HSE predicts that A7 elemental antimony ((10-10) in-plane biaxial strain of +3%) has a lowest zone-center optical phonon frequency (negative if imaginary) of 122.3 cm-1.

MACE-MPA-0 (machine-learned potential) gives AuF6Ru [R-3] (remark: not the ground state) a lowest zone-center optical phonon frequency (negative if imaginary) of 64.07 cm-1.

GGA-PBEsol predicts that HfLaO6Sb [P312] has an enthalpy of formation of -2.75 eV/atom.

GGA-PBEsol predicts that AlGaMg3O6 [R3m] has an elastic stiffness coefficient c33 of 257.6 GPa, an elastic stiffness coefficient c44 of 52.20 GPa, an isotropic Poisson ratio (VRH) of 0.358, a longitudinal acoustic velocity (polycrystalline average) of 7.733 km s⁻¹, a polycrystalline shear wave velocity of 3.638 km s⁻¹ and an elastic Debye temperature θD of 550.2 K.

MS2 predicts that AlAs5Ga2In2 [R3m] (remark: doubtful: it includes the strain energy of another functional's geometry) has an enthalpy of formation of -0.32 eV/atom.

r²SCAN gives NbNi4 [I4/m] a lowest zone-center optical phonon frequency (negative if imaginary) of 181.6 cm-1.

HSE predicts that HfZrRu2Sb2 [P-4m2] (-1.2% uniaxial strain along [110]) has a calculated electronic band gap of 0.00 eV.

PBEsol+D3(BJ) predicts that GeKSb [R3m] (remark: doubtful: it includes the strain energy of another functional's geometry) has an enthalpy of formation of -0.25 eV/atom.

rVV10 gives SSe2TeZn4 [Pm] (remark: doubtful) a harmonic average of the effective mass of holes over crystal directions of 0.308 mₑ.

rVV10 predicts that Mo3SnS6Se2 [P3m1] has an elastic stiffness coefficient c33 of 54.52 GPa, an elastic stiffness coefficient c44 of 2.76 GPa and an isotropic Poisson ratio (VRH) of 0.327.

N12 predicts that chalcopyrite zinc tin diphosphide has a mean atomic volume of 22.1 Å3/atom.

HSE12s predicts that AgCaNiSi2 [I-4m2] (with the lattice vectors of CaNiCuSi2) has a calculated electronic band gap of 0.00 eV.